Computed values

r2SCAN gives RuY2Zn in P4/mmm a shear modulus of 37.8 GPa, a Young's modulus of elasticity of 98.5 GPa, a Poisson coefficient of 0.30, a theoretical density of 6.75 g/cc, a K of 81.6 GPa and a universal anisotropy of 0.12.
r2SCAN predicts that Co3CuGe4La2 in P-4m2 has a shear modulus of 65.2 GPa, a Young's modulus of elasticity of 162 GPa, a Poisson coefficient of 0.24, a theoretical density of 7.63 g/cc, a K of 104 GPa and a universal anisotropy of 0.31.
r²SCAN+rVV10 gives K3SbS4 in Cmc21 a shear modulus of 5.3 GPa, a Young's modulus of elasticity of 14.6 GPa, a Poisson coefficient of 0.37, a theoretical density of 2.69 g/cc, a K of 19.2 GPa and a universal anisotropy of 12.
r2SCAN gives BKO14S4 in Cc a shear modulus of 6.9 GPa, a Young's modulus of elasticity of 17.4 GPa, a Poisson coefficient of 0.27, a theoretical density of 2.29 g/cc, a K of 12.2 GPa and a universal anisotropy of 0.39.
r2SCAN predicts that CPV3 in Cmcm has a shear modulus of 126 GPa, a Young's modulus of elasticity of 321 GPa, a Poisson coefficient of 0.27, a theoretical density of 5.81 g/cc, a K of 234 GPa and a universal anisotropy of 0.39.
r2SCAN predicts that GaPd7Te2 in I4/mmm has a shear modulus of 29.4 GPa, a Young's modulus of elasticity of 82.1 GPa, a Poisson coefficient of 0.40, a theoretical density of 10 g/cc, a K of 131 GPa and a universal anisotropy of 3.8.
r²SCAN+U gives MnO12V4 in C2 a shear modulus of 28.1 GPa, a Young's modulus of elasticity of 72.4 GPa, a Poisson coefficient of 0.29, a theoretical density of 3.25 g/cc, a K of 55.2 GPa and a universal anisotropy of 0.75.
r2SCAN gives Co3ScSi2 in P6/mmm a shear modulus of 129 GPa, a Young's modulus of elasticity of 317 GPa, a Poisson coefficient of 0.23, a theoretical density of 6.12 g/cc, a K of 192 GPa and a universal anisotropy of 0.08.